Compound  System  Theory  Remark  s-channel spin population in the atom's projector augmented-wave sphere [electrons]  p spin population ρ<sub>p</sub> inside the atom's PAW sphere [electrons]  Local d spin magnetization in the PAW sphere [electrons]
amorphous In-Ga-Zn oxide (In:Ga:Zn = 2:3:1)  Ga atom (neighbours O at 1.82, 1.84 and 1.84 Å; nearest metal Ga at 3.16 Å; 1.8 Å from the defect) with the most spin in its sphere at an O vacancy (charge +1; the missing O was bonded to 1 In and 2 Ga; nearest metals Ga at 1.8 Å, In at 2.1 Å, Ga at 2.6 Å, Ga at 3.4 Å and Ga at 3.7 Å)  HSE06 on r²SCAN geometries  a learned potential made the glass; this form is never the stable one in HSE06  0.049  0.069  0.012